Simulation summary

the reaction ZrCl3* → ZrCl2* + Cl* on Si-terminated ZrSi2(021) (axes c < a < b) was studied in harmonic transition-state theory on rev-vdW-DF2 (remark: this method missed its lab check on barriers), where its log10(kf/s⁻¹) at 200 °C equals 3.2, its log10(kf/s⁻¹) at 300 °C equals 4.8, its log10(kf/s⁻¹) at 400 °C equals 6.0 and its common logarithm of the rate constant of the back reaction in s⁻¹ per site, at 300 °C and unit coverages equals 5.0.
Within harmonic transition-state theory on r²SCAN+rVV10//rev-vdW-DF2, the elementary step CH3NC(CH3)O* + O* → CH3C(O)NCH2* + OH* on Ir(111) (remark: the same calculation in rev-vdW-DF2 missed its lab check on barriers) is found to have a log10(kf/s⁻¹) at 200 °C, per site at unit coverages of -3.1, a log10(kf/s⁻¹) at 300 °C, per site at unit coverages of -0.4, a log10(kf/s⁻¹) at 400 °C, per site at unit coverages of 1.5 and a common logarithm of the rate constant of the back reaction in s⁻¹ per site, at 300 °C and unit coverages of 1.0.
Within harmonic transition-state theory on rev-vdW-DF2, CH(ads) → C(ads) + H(ads) on Rh(111) (remark: this method missed its lab check on barriers) is found to have a log10(kf/s⁻¹) at 200 °C of 3.4, a log10(kf/s⁻¹) at 300 °C of 5.2, a log10(kf/s⁻¹) at 400 °C of 6.4 and a common logarithm of the rate constant of the back reaction in s⁻¹ per site, at 300 °C and unit coverages of 6.9.
CCCHCCC(ads) → CHCCC(ads) + C2(ads) on Mo(321) was studied in harmonic transition-state theory on optB88-vdW//rev-vdW-DF2 (remark: the same calculation in rev-vdW-DF2 missed its lab check on barriers), where its log10(kf/s⁻¹) at 200 °C equals 5.2, its log10(kf/s⁻¹) at 300 °C equals 6.6, its log10(kf/s⁻¹) at 400 °C equals 7.6 and its common logarithm of the rate constant of the back reaction in s⁻¹ per site, at 300 °C and unit coverages equals 1.1.
Within harmonic transition-state theory on RPBE//rev-vdW-DF2, the reaction AlH2(Cp)* → AlH2* + (Cp)* on Al/Ni-terminated NiAl(110) (remark: no saddle was found on the path) is found to have a log10(kf/s⁻¹) at 200 °C of 0.8, a log10(kf/s⁻¹) at 300 °C of 2.9, a log10(kf/s⁻¹) at 400 °C of 4.4, a common logarithm of the rate constant of the back reaction in s⁻¹ per site, at 300 °C and unit coverages of 11.3 and a common logarithm of the reaction probability per molecule striking the surface from the gas at 300 °C of -3.1.
SiCl3CH3(ads) → CH3(ads) + SiCl3(ads) on Ni(111) was studied in harmonic transition-state theory on optB88-vdW//rev-vdW-DF2 (remark: the same calculation in rev-vdW-DF2 missed its lab check on barriers; the path may rise further; only an estimate, as no saddle converged; further bonds break past the saddle), where its log10(kf/s⁻¹) at 200 °C equals 7.7, its log10(kf/s⁻¹) at 300 °C equals 8.4, its log10(kf/s⁻¹) at 400 °C equals 8.9, its common logarithm of the rate constant of the back reaction in s⁻¹ per site, at 300 °C and unit coverages equals 4.0 and its common logarithm of the reaction probability per molecule striking the surface from the gas at 300 °C equals -2.6.
the reaction NH* → H* + N* on Si/Ti-terminated C54-TiSi2(131) (axes a < b < c) was studied in harmonic transition-state theory on rev-vdW-DF2 (remark: this method missed its lab check on barriers), where its log10(kf/s⁻¹) at 200 °C equals -2.9, its log10(kf/s⁻¹) at 300 °C equals -0.1, its log10(kf/s⁻¹) at 400 °C equals 1.9 and its common logarithm of the rate constant of the back reaction in s⁻¹ per site, at 300 °C and unit coverages equals 1.2.
Within harmonic transition-state theory on RPBE//rev-vdW-DF2, the reaction cyclo[CH(SiCl2)CHCHCHCH]* → (Cp)* + SiCl2* on Ni-terminated δ-Ni2Si(100) (axes b < a < c) is found to have a log10(kf/s⁻¹) at 200 °C of 2.6, a log10(kf/s⁻¹) at 300 °C of 4.7, a log10(kf/s⁻¹) at 400 °C of 6.2 and a common logarithm of the rate constant of the back reaction in s⁻¹ per site, at 300 °C and unit coverages of 5.2.